Calculated properties

finite-field PBEsol run on β-Si3N4(0001) with 6.0 OH and 6.0 NH per nm², those unreacted O-H bonds that were held in place (7 per cell) around the step O-H* + SiMe3(NMe2) → O-SiMe3* + HNMe2, 1.5 nm² cell (remark: not checked against measurements; each bond is taken as a local mode) finished: total stretching-mode intensity I_IR before the reaction step (surface-normal field) = 121 km/mol
finite-field PBEsol run on Si(111), with one OH on each top Si atom, those unreacted O-H bonds that were held in place (1 per cell) around the step O-H* + HfCl4 → O-HfCl3* + HCl, 1.2 nm² cell (remark: not checked against measurements; an idealized termination; the product may have lower forms; each bond is taken as a local mode) finished: integrated molar absorption coefficient summed over their IR stretching bands (after the step, field normal to the surface) = 9 km/mol
finite-field PBEsol run on AlN(101̄0) with OH and H coadsorbed one per site on all first-layer Al and N atoms respectively, those unreacted O-H bonds that were held in place (3 per cell) around the step O-H* + Hf(NMe2)4 → O-Hf(NMe2)3* + HNMe2, computational cell 0.9 nm² in area (remark: not checked against measurements; the product may have lower forms; each bond is taken as a local mode) finished: integrated molar absorption coefficient summed over their IR stretching bands (after the step, field normal to the surface) = 40 km/mol
finite-field PBEsol run on aminated monoclinic-phase HfO₂(001) surface with 3.8 nm⁻² bridging NH₂ plus 3.8 nm⁻² bridging OH, those unreacted N-H bonds that were held in place (2 per cell) around the step N-H* + HfCl4 → N-HfCl3* + HCl, computational cell 1.1 nm² in area (remark: not checked against measurements; each bond is taken as a local mode) finished: total stretching-mode intensity I_IR before the reaction step (surface-normal field) = 4 km/mol
finite-field PBEsol run on amorphous SiO₂ with 4.1 OH/nm², those unreacted O-H bonds that were held in place (4 per cell) around the step O-H* + SiH2I2 → O-SiH2I* + HI, computational cell 1.5 nm² in area (remark: not checked against measurements; one small patch, and a learned potential made the glass; each bond is taken as a local mode) finished: total stretching-mode intensity I_IR before the reaction step (surface-normal field) = 33 km/mol
finite-field PBEsol run on amorphous InGaZnO4 with 6.9 OH per nm², those unreacted O-H bonds that were held in place (3 per cell) around the step O-AlCl2* + H2O → O-AlCl(OH)* + HCl (earlier: AlCl3 monomer binds at O-H and loses Cl as HCl), 1.2 nm² cell (remark: not checked against measurements; one small patch, and a learned potential made the glass; each bond is taken as a local mode) finished: total stretching-mode intensity I_IR before the reaction step (surface-normal field) = 45 km/mol